| compound | space group | system | functional | computed bandgap [eV] | experiment |
|---|---|---|---|---|---|
| InAlO3 | R3c | - | LDA | 2.19 | - |
| O6 Pb2 Sn1 Ti1 | Amm2, no. 38 | - | r²SCAN+rVV10 | 2.68 | - |
| Co5 Nb2 Ni1 Ti2 | P4/mmm, no. 123 | -1.5% strain applied along the [110] axis | PBE | 0.00 | - |
| Mo1 O9 W2 | Cmmm, no. 65 | at 10 GPa | HSE06@PBE | 1.88 | - |
| Si2N2O | Cmc21 | -3% biaxial strain in the (001) plane | PBE | 5.61 | - |
| TiO2(B) | C2/m | - | LDA+U | 3.09 | band gap 3.0 eV (TiO2 (B), n-type) |
| C5 Ti8 | R-3m, no. 166 | biaxially strained by -0.75% in the (0001) plane | LDA | 0.00 | - |
| N3 Ti2 Zr1 | P-3m1, no. 164 | ordered P3m1 structure with 17% unlike-atom pairs | PBEsol | 0.00 | - |
| Mg1 O4 Sn2 | R3m, no. 160 | - | LDA | 0.00 | - |
| HfGeSi2S8 | P3m1 | - | r2SCAN | 0.00 | - |
| S1 Se1 Sn2 | Amm2, no. 38 | - | rev-vdW-DF2 | 0.30 | - |
| In1 O6 Pb2 V1 | Amm2, no. 38 | - | PBE | 2.17 | - |